DFT results

Formula & Case & Theory & Remark & Result \\
\hline
otherwise hydrogen-terminated Si(001) 2x1 surface with rebonded SB-type steps & reaction SbCl3(g) → SbCl2* + Cl* (dissociative adsorption) at two neighbouring rebonded atoms at a step's foot (bare Si and bare Si), 4.73 nm² cell & HSE06-D3(BJ)//r2SCAN+rVV10 & not checked against measurements & reaction energy with the separated reactants as the zero of energy, to the product -3.39 eV \\
sapphire (aluminum(III) oxide) & As substitutional on O ($\mathrm{As_{O}}$), charge 0, spin 1/2, about C2 symmetry, nucleus: Al with 5 O at 1.76 to 2.17 Å and 1 As at 2.15 Å, 2.15 Å from the atom with the most spin, mean of 2 alike & DD-PBE0 on HSE06 geometries & the isotropic part lacks core polarization & isotropic component of the aluminum-27 hyperfine interaction -25.2 MHz; ²⁷Al dipolar hyperfine coupling b (A$_{∥}$ = a$_{iso}$ + 2b) 1.08 MHz \\
single gas-phase pair of neutral Zn and Tl atoms & lowest electronic state found, relative to the separate atoms & scalar-relativistic Hartree-Fock & not checked against measurements; lacks spin-orbit coupling, which matters here & pair potential V(r) at r = 1.1 Å 132.5 eV; pair potential V(r) at r = 1.2 Å 84.50 eV; pair potential V(r) at r = 1.3 Å 54.54 eV; pair potential V(r) at r = 1.4 Å 35.68 eV; pair potential V(r) at r = 1.5 Å 23.68 eV; pair potential V(r) at r = 1.6 Å 15.96 eV \\
gaseous Sc(OH)⁻ & doublet, anion of: hydroxoscandium & ωB97X-D3(BJ) & - & scandium–oxygen distance 1.932 Å \\
wz-Al$_{0.75}$Sc$_{0.25}$N alloyed with P at an anion fraction of 8.33% & stress-free, one quasi-random Al36Sc12P4N44 cell & DFT-LDA & - & c-axis longitudinal speed of sound under open-circuit conditions 9.05 km s⁻¹ \\
uncovered (111) face of copper & O atom (in O2; bonded to O, and to Cu of the surface) of reacted O3 (split into O2 (on Cu) and O (on Cu)), coverage 1.14 per nm² & r2SCAN ΔSCF on r2SCAN+rVV10 geometries & not checked against measurements; other products may be lower & O 1s XPS chemical shift referenced to O bonded to O in gas-phase O$_{3}$, with the work function of the surface without adsorbate added -7.04 eV; initial-state part of the O 1s XPS chemical shift relative to oxygen bonded to one neighboring oxygen in O$_{3}$ vapor (work function of the surface before adsorption added) -2.05 eV; O 1s binding-energy shift due to final-state effects (relative to O bonded to O in O$_{3}$ gas, with the adsorbate-free surface's work function added) -4.99 eV \\
strained Si(001)-2x1:H (−3.0% in-plane, negative for compression) & reaction Ge (second layer) + Si (top layer) → Ge (top layer) + Si (second layer) (direct exchange between the top two layers; the two bonded atoms swap places directly, with no adatom or vacancy to help), 2.22 nm² cell & transition-state theory on HSE06-D3(BJ)//r2SCAN+rVV10 & not checked against measurements & log10 of the rate constant in s⁻¹ at 400 °C -11.0; log10 of the rate constant in s⁻¹ at 600 °C -5.2; log10 of the rate constant in s⁻¹ at 800 °C -1.6; log10 of the rate constant in s⁻¹ at 1000 °C 0.9 \\
the reaction SiN(C(CH3)(NCH(CH3)2))(CH(CH3)2)* → iPr-amd* + Si* on Ni-terminated δ-Ni2Si(100) (axes b < a < c) & iPr-amd: N,N'-diisopropylacetamidinate & harmonic transition-state theory on rev-vdW-DF2 & this method missed its lab check on barriers; the surface itself rearranges & base-10 logarithm of the forward reaction rate constant in s⁻¹ at 200 °C 2.8; base-10 logarithm of the forward reaction rate constant in s⁻¹ at 300 °C 4.5; base-10 logarithm of the forward reaction rate constant in s⁻¹ at 400 °C 5.7; log₁₀(k_−1/s⁻¹), reverse step, per site with θ = 1 for each reacting adsorbate, T = 300 °C 6.3 \\
added oxygen atom in amorphous Ta$_{4}$N$_{5}$ & mean over cells & r2SCAN meta-GGA & not checked against measurements; a lower path may have been missed; a learned potential made the glass & zero-point correction to the activation energy of permeation (from triplet O2 gas) 0.03 eV \\
the gas-phase ion-pair formation e⁻ + Hf(CH2Ph)Cl3 → Hf(CH2Ph)Cl2⁺ (rearranged) + Cl⁻ + e⁻ & - & r2SCAN-D4//ωB97X-D3(BJ) & not checked against measurements & thermodynamic energy threshold E$_{thr}$ at 0 K 7.23 eV \\
gas-phase reaction ZnMe(OiPr) → ZnHMe + Me2CO & - & transition-state theory on ωB97M-V//PBE0-D3(BJ) & not checked against measurements & base-10 logarithm of the high-pressure limiting rate constant (in s⁻¹) at 200 °C -2.1; base-10 logarithm of the high-pressure limiting rate constant (in s⁻¹) at 300 °C 0.6; base-10 logarithm of the high-pressure limiting rate constant (in s⁻¹) at 400 °C 2.5 \\
O vacancy with added NH near the interface of amorphous HfO$_{2}$ on amorphous In$_{2}$O$_{3}$ & 0.0 Å into the amorphous HfO2 from interface 1 & r2SCAN meta-GGA & one site in one model; the passivant doesn't stay bonded at the defect; its depth differs with its charge; this method missed its lab check & O–H bond length in charge state +4 0.976 Å; oxygen–hydrogen harmonic stretching wavenumber, charge state +4 3520 cm^-1; anharmonic O-H stretch wavenumber, charge state +4 3294 cm^-1; harmonic O-D stretch wavenumber at charge state +4 2563 cm^-1; anharmonic fundamental O–²H stretch wavenumber, charge state +4 2443 cm^-1 \\
the reaction SiHCl3* → SiCl3* + H* on Si-terminated TiSi(210) (axes b < c < a) & - & RPBE//rev-vdW-DF2 & not checked against measurements & reaction energy for separately adsorbed reactants and products -0.35 eV \\
initially bare (110) surface of rutile SnO$_{2}$ after exchanging 3.1 oxygen atoms per square nanometer for 2 chlorine atoms apiece & removal of one surface atom as SnCl4(g), 1.29 nm² cell & RPBE//r2SCAN+rVV10 & not checked against measurements; an upper bound; sensitive to the slab's thickness & energy cost of removal at the easiest site found, with any ligands abstracted from the surface 1.17 eV \\
dissociative electron attachment to gas-phase NbF$_{3}$Cl$_{2}$ yielding NbF$_{2}$Cl$_{2}$⁻ + F & - & r2SCAN-D4//ωB97X-D3(BJ) & not checked against measurements; a ground state's spin is unsure & thermodynamic energy threshold E$_{thr}$ at 0 K 3.39 eV \\
a-Si$_{3}$N$_{4}$ with 4.3 NH$_{2}$/nm² and 4.3 NH/nm² & reaction [C11H19O2]* + Hf(NMe2)4 → NMe2* + [C11H19O2]Hf(NMe2)3 (Hf(NMe2)4 = tetrakis(dimethylamido)hafnium) at a full inhibitor layer of 2,2,6,6-tetramethyl-3,5-heptanedione (enol) (bound by Hthd + NH2* → C11H19O2* + NH3; 1.7 per nm²), 1.16 nm² cell & HSE06-D3(BJ)//r2SCAN+rVV10 & not checked against measurements; from a constrained structure, not a true saddle; its edge-sharing tetrahedra may be unusually reactive; one patch of a glass that a learned potential made; the slab has a lower form & TS energy relative to separated reactants 6.58 eV; energy barrier with respect to the adsorbed state 7.27 eV \\